HSE06 ΔSCF on r2SCAN geometries gives an In atom (neighbours O at 2.04, 2.07, 2.14, 2.16 and 2.23 Å; nearest metal Ga at 2.98 Å) in reduced-density amorphous InGaZnO4 (ρ = 4.75 g cm⁻³) (defect-free, quenched sample 8) (remark: not checked against measurements; a learned potential made the glass) a core-level In 3d binding-energy shift (relative to its element's mean in the defect-free film) of -0.15 eV.